Calculated properties

At the LAK on r²SCAN geometries level, a Ga atom (bonded to 4 O; 3.52 Å from the defect) at an O vacancy holding one H (charge -1; as H on metal; the missing O was bonded to 3 Ga; nearest metals Ga at 1.3 Å, Ga at 1.6 Å, Ga at 2.6 Å, Ga at 3.5 Å and Ga at 3.5 Å) in amorphous Ga2O3 (remark: such values missed their lab check; a learned potential made the glass; metals trap two of the electrons, and in HSE06 such forms are almost never as stable as charge +1) shows a ⁷¹Ga quadrupolar coupling constant C_Q of -21.2 MHz.
At the rev-vdW-DF2 level, Cl substituting for one Ru atom in the outermost plane of stepped Ru(10-15) (Cl relaxes off the site) (remark: this method missed its lab check on pure metals) shows a Cl_Ru defect formation energy with chemical potentials fixed by gas-phase HCl minus ½ H2 for Cl and the elemental solid for Ru of -1.29 eV and an E_segr from a like site at 3.9 Å depth to this site (negative if exothermic) of -5.47 eV.
According to harmonic transition-state theory on RPBE//rev-vdW-DF2, the reaction Ti(N(CH3)2)3(Cp)* → Ti(N(CH3)2)2(Cp)* + N(CH3)2* on Si-terminated C49-TiSi2(021) (axes a < c < b) has a log10 of the site-normalized backward rate constant in s⁻¹ at unit coverages, 300 °C of -4.8 and a common logarithm of the reaction probability per molecule striking the surface from the gas at 300 °C of -27.1.
According to transition-state theory on r²SCAN+rVV10, the reaction [C2H3O2]* + Hf(NO3)4 → NO3* + [C2H3O2]Hf(NO3)3 at a full inhibitor layer of acetic acid (bound by AcOH + OH* → C2H3O2* + H2O; 3.4 per nm²), less one molecule per cell, on amorphous SiO2 surface with an OH density of 4.1 nm⁻² (1.45 nm² cell, gas at 10 Pa) (remark: not checked against measurements; one patch of a glass that a learned potential made; the slab has a lower form; with estimated vibrations) has a log₁₀ of the Arrhenius prefactor for the surface reaction starting from the adsorbed state, in s⁻¹, at 250 °C of 13.1 and a log10(k/s⁻¹) from the adsorbed state at 250 °C of -6.8.